Calculations on InScMo₂O₈ (P-3m1, trigonal) (cell parameters taken from InAlMo₂O₈) with DSH yield a calculated minimum direct band gap of 4.234 eV.
With rev-vdW-DF2, we obtain for Ta₂NbAsP₂ (Amm2, orthorhombic) (-2% [001] uniaxial strain) a volume per atom of 16 Å3/atom.
Calculations on NiSiO3 (R-3) (-2.25% uniaxial strain along [0001]) with r2SCAN meta-GGA yield a magnetization M of 0.4 Bohr magnetons per atom.
Calculations on Sc₂PdAu (P4/mmm, tetragonal) with PET-OMAD-S (machine-learned potential) yield a K_0 of 111 GPa.